r²SCAN run on BaGe2Ru2 (No. 70) finished: ρλ figure of merit along the worst transport axis = 97.6 ×10⁻¹⁶ Ω m²
r²SCAN run on Li6S7Sb2 (No. 12) finished: ρλ figure of merit along the worst transport axis = 358 ×10⁻¹⁶ Ω m²
r2SCAN+rVV10 run on Ba3Sn4Bi4 (Immm) finished: ρλ figure of merit along the worst transport axis = 50.9 ×10⁻¹⁶ Ω m²
r²SCAN run on As3Au4Ba (No. 123) finished: ρλ figure of merit along the worst transport axis = 29.1 ×10⁻¹⁶ Ω m²
r²SCAN run on La6AgGa2 (Immm) finished: ρλ figure of merit along the worst transport axis = 47.3 ×10⁻¹⁶ Ω m², spin polarization of the current = 10 %
r²SCAN run on Ir3Nb4Ru (No. 47) finished: ρλ figure of merit along the worst transport axis = 7.32 ×10⁻¹⁶ Ω m²
r²SCAN run on BaIn2LaSn2 (No. 164) finished: ρλ figure of merit along the worst transport axis = 31.0 ×10⁻¹⁶ Ω m²
r²SCAN run on AgGaPd6 (No. 123) finished: ρλ figure of merit along the worst transport axis = 9.43 ×10⁻¹⁶ Ω m²
r²SCAN run on Ag2Sr5 (No. 15) finished: ρλ figure of merit along the worst transport axis = 38.0 ×10⁻¹⁶ Ω m², spin polarization of the current = -12 %
r²SCAN run on Ag3InMg5 (No. 193) finished: ρλ figure of merit along the worst transport axis = 16.6 ×10⁻¹⁶ Ω m²
r2SCAN+rVV10 run on Ge2La6NP (No. 14) finished: ρλ figure of merit along the worst transport axis = 107 ×10⁻¹⁶ Ω m², spin polarization of the current = 74 %
r²SCAN run on IrZn2Si (P63/mmc) finished: ρλ figure of merit along the worst transport axis = 65.1 ×10⁻¹⁶ Ω m²
r²SCAN run on Hf2BiP (P63/mmc) finished: ρλ figure of merit along the worst transport axis = 47.6 ×10⁻¹⁶ Ω m²
r²SCAN run on AgMnPSr (No. 129) finished: ρλ figure of merit along the worst transport axis = 66.7 ×10⁻¹⁶ Ω m²
r²SCAN run on B4CaNi4 (No. 86) finished: ρλ figure of merit along the worst transport axis = 13.9 ×10⁻¹⁶ Ω m²
r²SCAN run on Ba3CuSi2 (No. 62) finished: ρλ figure of merit along the worst transport axis = 274 ×10⁻¹⁶ Ω m²
r²SCAN run on La2CuSn3 (Fmmm) finished: ρλ figure of merit along the worst transport axis = 39.6 ×10⁻¹⁶ Ω m²
r²SCAN run on ordered CaSn0.5Ge0.5 (No. 38) finished: ρλ figure of merit along the worst transport axis = 46.8 ×10⁻¹⁶ Ω m²
r²SCAN run on Ga2PdYZn (No. 119) finished: ρλ figure of merit along the worst transport axis = 12.1 ×10⁻¹⁶ Ω m²
r²SCAN run on BaCa5Mg4 (P4/mmm) finished: ρλ figure of merit along the worst transport axis = 32.5 ×10⁻¹⁶ Ω m²
r²SCAN run on Ba5O15ScTi4 (No. 8) finished: ρλ figure of merit along the worst transport axis = 126 ×10⁻¹⁶ Ω m², spin polarization of the current = -94 %
r²SCAN run on MnNi2Pt3 (Cmmm) finished: ρλ figure of merit along the worst transport axis = 18.2 ×10⁻¹⁶ Ω m², spin polarization of the current = 57 %
r2SCAN+rVV10 run on AuLaSb (No. 194) finished: ρλ figure of merit along the worst transport axis = 589 ×10⁻¹⁶ Ω m²
r²SCAN run on ordered SrMg0.5Zn1.5Ag2 (No. 115) finished: ρλ figure of merit along the worst transport axis = 17.1 ×10⁻¹⁶ Ω m²
r²SCAN run on LaRhScSi2 (No. 119) finished: ρλ figure of merit along the worst transport axis = 23.0 ×10⁻¹⁶ Ω m²
r²SCAN run on F4Fr2Yb (No. 139) finished: ρλ figure of merit along the worst transport axis = 150 ×10⁻¹⁶ Ω m²
r²SCAN run on CCe6O5 (No. 12) finished: ρλ figure of merit along the worst transport axis = 22.3 ×10⁻¹⁶ Ω m²
r²SCAN run on AuFe4Pt5 (No. 123) finished: ρλ figure of merit along the worst transport axis = 15.6 ×10⁻¹⁶ Ω m², spin polarization of the current = 40 %
r²SCAN run on NbPt2Rh6 (No. 12) finished: ρλ figure of merit along the worst transport axis = 10.4 ×10⁻¹⁶ Ω m²
r²SCAN run on ordered Ba0.2Ca0.8 (No. 166) finished: ρλ figure of merit along the worst transport axis = 57.6 ×10⁻¹⁶ Ω m²
r²SCAN run on CoNi9Zn2 (No. 123) finished: ρλ figure of merit along the worst transport axis = 14.2 ×10⁻¹⁶ Ω m², spin polarization of the current = 56 %
r²SCAN run on Al2La3Ni7 (No. 166) finished: ρλ figure of merit along the worst transport axis = 27.4 ×10⁻¹⁶ Ω m²